crystal  system  theory  remark  ¹⁷O quadrupole coupling constant (C_Q) [MHz]  EFG tensor asymmetry
amorphous indium zinc oxide with an atomic In:Zn ratio of 1:2  O atom (bonded to 3 In and 1 Zn at 1.97 to 2.63 Å), melt-quench model no. 3, without defects  r2SCAN meta-GGA  such values missed their lab check; a learned potential made the glass  -2.25  0.37